DFT results

Formula	System	Method	Remark	Result
one H₂S molecule interacting with a free-standing graphene sheet with a ring hexavacancy whose 6 edge atoms are each bonded to one H atom	at the maximum of the minimum-energy path through the sheet	r2SCAN+rVV10	-	distance d_CM along the surface normal from the sheet's mid-plane to the centre of mass 0.00 Å; lateral distance of the center of mass from the defect center 0.07 Å; acute angle between the line from the molecule's S to the mean of its H and the sheet's normal 90 degrees; molecular Bader charge 0.05 e; shortest distance from the molecule's H to the sheet's H 1.83 Å; minimum distance between S of the molecule and H of the sheet 2.09 Å
one CO molecule on free-standing monolayer h-BN with a triangular nine-atom hole (six B and three N) whose 9 rim atoms each carry one H	in its physisorption well on the way in	r2SCAN+rVV10	-	distance d_CM along the surface normal from the sheet's mid-plane to the centre of mass 1.84 Å; lateral distance of the center of mass from the defect center 1.58 Å; angle between the line from the molecule's O to its C and the normal that points away from the sheet 115 degrees; molecular Bader charge -0.01 e; minimum distance between C of the molecule and N of the sheet 3.21 Å; minimum distance between C of the molecule and H of the sheet 2.85 Å
one H2O molecule on free-standing monolayer 1H-MoS2 with two S vacancies, one in each face and as close as they can be	physisorbed	r2SCAN+rVV10	the molecule can also react with the sheet	distance d_CM along the surface normal from the sheet's mid-plane to the centre of mass 3.51 Å; lateral distance of the center of mass from the defect center 0.06 Å; angle between the line from the molecule's O to the mean of its H and the normal that points away from the sheet 40 degrees; molecular Bader charge -0.01 e; minimum distance between H of the molecule and S of the sheet 2.93 Å; minimum distance between O of the molecule and Mo of the sheet 3.79 Å
one H2 molecule on free-standing pristine hexagonal bilayer SiO2	at the transition state for passing through	r2SCAN+rVV10	-	distance d_CM along the surface normal from the sheet's mid-plane to the centre of mass 2.32 Å; acute angle between the molecule's axis and the sheet's normal 3 degrees; molecular Bader charge 0.01 e; minimum distance between H of the molecule and O of the sheet 2.64 Å; minimum distance between H of the molecule and Si of the sheet 3.05 Å; H-H bond length in the molecule 0.738 Å